{"formula": "B2InIr5Lu2", "sg": "P4/mbm", "xc": "DFT-PBEsol", "bulk modulus [GPa]": 225}
{"formula": "GeSnTe2", "sg": "Cc", "xc": "DFT-r2SCAN", "bulk modulus [GPa]": 29}
{"formula": "Bi2Sc3Se", "sg": "Fddd", "xc": "DFT-r2SCAN", "bulk modulus [GPa]": 69}
{"formula": "ε-Cu3Sb", "xc": "DFT-r2SCAN", "bulk modulus [GPa]": 97}
{"formula": "Cs3MnO4", "sg": "Pnma", "xc": "r²SCAN+U", "bulk modulus [GPa]": 30}
{"formula": "Cs6Ge6Tl6Zn", "sg": "R-3", "xc": "DFT-PBEsol", "bulk modulus [GPa]": 8}
{"formula": "ErMn4Fe2Sn6", "sg": "Cmm2", "xc": "DFT-r2SCAN", "bulk modulus [GPa]": 77}
{"formula": "As4H10NiO16", "sg": "P-1", "xc": "r²SCAN+U+rVV10", "bulk modulus [GPa]": 35}
{"formula": "MoReGe3As", "sg": "Cm", "xc": "DFT-r2SCAN", "bulk modulus [GPa]": 158}
{"formula": "FN2Nb2O", "sg": "Cmmm", "xc": "DFT-PBEsol", "bulk modulus [GPa]": 255}
{"formula": "MgNbB4", "sg": "Immm", "xc": "DFT-r2SCAN", "bulk modulus [GPa]": 226}
{"formula": "PtSSn", "sg": "Pca2_1", "xc": "r²SCAN+rVV10", "bulk modulus [GPa]": 132}